Calculated properties

rVV10 run on Nb3ReSe8 (niobium rhenium selenide) (space group No. 8), 2D sheet, 1-layer-thick film finished: magnetization M = 0.00 μ_B/atom
HSE06 run on CoCr2Se4 (cobalt chromium selenide) (space group No. 12), (001) slab, 16.3 Å thick film finished: magnetization M = 1.00 μ_B/atom
r2SCAN run on Mg2Cd2Se3Te (space group No. 160), neutral vacancy on the Cd sublattice (next to 4 Se), 32 atoms/cell (remark: doubtful: the moment doesn't fit the electron count, so bands are partly filled on this k-mesh) finished: net magnetic moment of the simulation cell (spin only) = 0.972 μB, maximum spin magnetic moment on a single atom = 0.223 μB
HSEsol run on Sc4GeO8 (space group No. 12), (100) slab, 10.1 Å thick film finished: ionization potential (IP) = 9.39 eV
PBEsol run on Zr3Co2PdAl3 intermetallic (space group No. 157), neutral Al antisite on the Zr site, supercell size: 27 atoms, reference: pure elements finished: E_f = 1.14 eV
HISS run on V4MoMn5 intermetallic (space group No. 123), (110) slab, 4.0 Å thick film (remark: doubtful: it includes the strain energy of another functional's geometry) finished: surface formation energy = 3.95 J/m²
HSE06 run on Ru4IrCo5 intermetallic (space group No. 156) (remark: doubtful: the cell isn't fully relaxed) finished: N(E) within ~0.4 eV of EF = 0.440 states/eV per atom, electron spin polarization in an energy window around EF = 7.53 %, maximum spin magnetic moment on a single atom = 2.307 μB
optB88-vdW run on Zr3Mo3N4 (zirconium molybdenum nitride) (space group No. 155), neutral vacancy on the N sublattice (site 2 of 2), supercell size: 40 atoms, reference: pure elements (remark: doubtful: it includes the strain energy of another functional's geometry) finished: E_f = 2.85 eV
optB86b-vdW run on Hf2Ta2V3C7 (hafnium tantalum vanadium carbide) (space group No. 166) finished: N(E) within ~0.4 eV of EF = 0.434 states/eV per atom
PBEsol run on RhCu6Ag2 intermetallic (space group No. 44) finished: longitudinal acoustic velocity (polycrystalline average) = 4.795 km s⁻¹, transverse sound velocity vt of the polycrystalline aggregate = 2.241 km s⁻¹, Debye temperature (elastic) = 321.0 K
r2SCAN run on LiYbCu2P2 (lithium ytterbium copper phosphide) (space group No. 164), neutral P antisite on the Cu site, 24 atoms/cell (remark: doubtful) finished: N(E) within ~0.4 eV of EF = 1.489 states/eV per atom
r2SCAN run on Na3BaSr2AsSb2 (space group No. 38) finished: harmonic mean of the directional hole effective masses = 0.301 m0, ΔH_mix relative to Na3Ba3AsSb2 (P-62m) and Na3Sr3AsSb2 (P-62m) = 1.840 meV per atom
HSE06 run on Ca2Pt7CuP3 (calcium platinum copper phosphide) (space group No. 119), neutral interstitial Cu, 26 atoms/cell finished: N(E) within ~0.4 eV of EF = 0.285 states/eV per atom
HSEsol run on In3Se2 (indium selenide) (space group No. 43), (100) slab, 12.1 Å thick film (remark: doubtful: it includes the strain energy of another functional's geometry) finished: surface formation energy = 0.24 J/m²
GAM run on CaAl2Te4 (space group P4/nbm), (100) surface, 4.0 Å film finished: ionization potential (IP) = 5.24 eV
HISS run on orthorhombic perovskite ScCrO3, (001) slab, 5.0 Å thick film (remark: not the ground state) finished: ionization potential (IP) = 7.18 eV